Task: estimate the PBEsol+D3 result for CdHgSSe (space group P3m1).
Answer: formation energy per atom -0.47 eV atom⁻¹

Q: What does PBE give for V2CuGe4 (space group Cmcm)?
A: The formation energy per atom is -0.07 eV atom⁻¹.

Q: What does r2SCAN give for PbSiO4 (space group P21) (remark: doubtful: it includes the strain energy of another functional's geometry)?
A: The formation energy per atom is -1.86 eV atom⁻¹.

Q: What does PBEsol give for ordered Ge0.75Sn0.25 (space group Fm-3m)?
A: The formation energy per atom is 0.24 eV atom⁻¹.

Task: estimate the PBEsol result for FeCo2Pt (space group C2/m).
Answer: formation energy per atom 0.09 eV atom⁻¹

Q: What does MACE-MPA-0 (machine-learned potential) give for InAgOTe (space group P3m1) (remark: doubtful: it relaxed to a cell whose proportions differ from the given one's by over 8%)?
A: The formation energy per atom is -0.49 eV atom⁻¹.

Q: What does SevenNet-l3i5 (machine-learned potential) give for BaGa2Si2O8 (space group P-3)?
A: The formation energy per atom is -2.55 eV atom⁻¹.

Task: estimate the PET-OMat-S (machine-learned potential) result for VSeTe (space group P-3m1) (remark: doubtful: it includes the strain energy of another functional's geometry).
Answer: formation energy per atom -0.48 eV atom⁻¹